Calculated properties

AuBa2Ge2Zn (space group P-6m2, no. 187) / DFT (r2SCAN) / unscreened intraband plasma energy 3.20 eV / unscreened plasma energy (minimum over polarisation directions) 0.54 eV / energy of the lowest-lying plasmon 10.75 eV / localized surface plasmon resonance quality factor −ε1/ε2 at 633 nm 0.05 / solar absorptance of an opaque sample 54 % / luminous transmittance T_lum for a 10 nm thin film 40 %